First-principles data

formula; space group; case; functional; atomic volume [Å³/atom]
AlBAs2; R3m, No. 160; +2% biaxial strain in the (0001) plane; PET-MAD-S 1.6+D3(BJ) (machine-learned potential); 18.6